Computed values

aqueous-phase scission of the germanium–oxygen bond in Ge(OH)-OGeOH (a molecular model for GeO) by the F⁻ ion, explicit solvation by 3 further H2O, 1 mol dm⁻³ etchant, by an associative mechanism by r²SCAN-D4/SMD//B3LYP-D4 (remark: this method missed its lab check) => Gibbs energy of the fourth transition state relative to the separated reactants (Ge-F forms and Ge-O breaks, 25 °C) 31.7 kJ/mol, ΔG of the product complex vs. separated reactants (25 °C) -32.4 kJ/mol
wurtzite AlN in P63mc, Be on Al's site next to Sc on Al's site, charge 0, spin 1/2, about C1 symmetry, nucleus: Al with 4 N at 1.86 to 1.89 Å, 1.89 Å from the atom with the most spin by DD-PBE0 on HSE06 geometries => aluminum-27 nuclear quadrupole coupling eQV_zz/h 4.25 MHz, atomic spin population (Voronoi partitioning) -0.001 electrons
A-type La2O3, vacancy–Y defect pair (v(O)–Y(La)), most favourable atomic arrangement for each defect charge by HSE06 (remark: the supercell may bias an open shell's anisotropy; not checked against measurements) => change in defect formation energy at -1.5% volumetric strain under hydrostatic deformation, charge state +1, Fermi level at the VBM -23 meV, change in defect formation energy at +1.5% volumetric strain under hydrostatic deformation, charge state +1, Fermi level at the VBM 13 meV, E_form(ε_biax = -2%) − E_form(ε_biax = 0), (001) plane, q = +1, EF = EV 13 meV, E_form(ε_biax = +2%) − E_form(ε_biax = 0), (001) plane, q = +1, EF = EV 62 meV, change in defect formation energy at -1% strain under uniaxial stress along [100] for charge state +1, most favorable orientation, Fermi level at the VBM 24 meV, change in defect formation energy at +1% strain under uniaxial stress along [100] for charge state +1, most favorable orientation, Fermi level at the VBM 12 meV
non-crystalline Ga-Zn oxide of metal composition Ga:Zn = 5:1, O atom (neighbours Ga at 1.90 Å (which has 3 O), Ga at 1.92 Å (4 O), Ga at 1.95 Å (5 O); 6.61 Å from the defect) at an O vacancy (charge +1; the missing O was bonded to 4 Ga; nearest metals Ga at 1.8 Å, Ga at 2.0 Å, Ga at 2.2 Å, Ga at 2.4 Å and Ga at 3.0 Å) by r2SCAN (remark: not checked against measurements; a learned potential made the glass; this form is never the stable one in HSE06) => ¹⁷O isotropic hyperfine coupling constant -94.0 MHz, smallest-magnitude principal value of the ¹⁷O hyperfine tensor -82.0 MHz, oxygen-17 principal hyperfine parameter A of intermediate magnitude -82.0 MHz, ¹⁷O HFC tensor principal value of greatest magnitude -119 MHz
In-Ga-Zn oxide (amorphous, 3:2:1 metal atomic ratio), O atom (bonded to 2 In, 1 Ga and 1 Zn; 3.97 Å from the defect) at interstitial H (charge -1; as a hydroxyl; nearest metals In at 2.6 Å, In at 2.6 Å, Ga at 2.7 Å, In at 2.7 Å and Ga at 3.0 Å) by HSE06 on r²SCAN geometries (remark: such values missed their lab check; a learned potential made the glass; it may ionize in a larger cell; metals trap two of the electrons, and in HSE06 such forms are almost never as stable as charge +1; the sign means little, as η is near 1) => nuclear quadrupole coupling constant C_Q of ¹⁷O -3.43 MHz
the reaction SiH2I2* → SiHI2* + H* on Ru/Si-terminated CsCl-type RuSi(110) precovered with 3.1 PF3 per nm², 0.97 nm² cell by RPBE//rev-vdW-DF2 (remark: it may split as it lands; the reactant is unbound in this method, so this means little) => ETS − EIS, with the adsorbed reactant as initial state 0.11 eV
Gd,Ti-codoped t-Hf0.5Zr0.5O2 (P42/nmc) with 6.25% Gd and 3.12% Ti on the cation sublattice and 1.56% of O sites vacant for charge compensation, zero pressure, one Zr15Hf14Gd2TiO63 SQS by HSE06 (remark: not checked against measurements; 4f levels left out) => calculated energy band gap (counting any defect levels) 5.42 eV
calcium and titanium co-doped AlN, hexagonal BN-like polymorph with planarity enforced, 8.33% and 8.33% of cation sites respectively, epitaxially strained to the (0001) plane of the wurtzite phase at -2% biaxial strain, single Al40Ca4Ti4N48 SQS by PBEsol (remark: not checked against measurements) => energy referenced to the wurtzite film 477.6 meV per formula unit